Computed values

mTASK gives ordered Ga0.2Al0.8N in I4/m (ε_[100] = -4.5%, uniaxial) a theoretical smallest direct gap of 6.013 eV.
r²SCAN+rVV10 predicts that ZnSnSSe in P6_3mc has a theoretical smallest direct gap of 1.186 eV.
HSE06+D3 gives In2SnI6 in R3 a theoretical smallest direct gap of 2.324 eV.
rVV10 gives LiTaF6 in P4_2/mcm a theoretical smallest direct gap of 5.897 eV.